Task: estimate the r2SCAN ΔSCF result for a random atom in amorphous InGaZnO4 of low density (5.53 g/cm³) (defect-free) (remark: not checked against measurements; a learned potential made the glass).
Answer: average In 3d binding energy shift of 16 sites with respect to the In average in the defect-free film 0.01 eV, shift in In 3d core-electron binding energy (ΔCEBE) from the In average of the film without defects, minimum of 16 sites -0.44 eV, ΔBE(In 3d) relative to the In mean in the defect-free film (max of 16 sites) 0.31 eV, 1σ spread of the In 3d core-level binding-energy shift over 16 sites 0.19 eV, mean shift in In 3d core-electron binding energy (ΔCEBE) across the 6 sites whose first coordination shell is 5 O, measured from the In average in the defect-free film 0.05 eV and mean shift in In 3d core-electron binding energy (ΔCEBE) across the 10 sites whose first coordination shell is 6 O, measured from the In average in the defect-free film -0.01 eV